Computed values

Crystal & Symmetry & System & Theory & Frequency below which heat is carried (50%) [cm-1] & Frequency below which heat is carried (90%) [cm-1] \\
\hline
TiFeRhGa & F-43m, cubic & temperature: 600 K & r2SCAN meta-GGA & 114 & 222 \\
La3ScO6 & R-3, rhombohedral & temperature: 600 K & r2SCAN meta-GGA & 48 & 122 \\
Ca2TaMoO6 & P21/c, monoclinic & temperature: 300 K & r2SCAN+U & 68 & 219 \\
GaAl2VO6 & R3, rhombohedral & temperature: 600 K & r2SCAN+U & 101 & 332 \\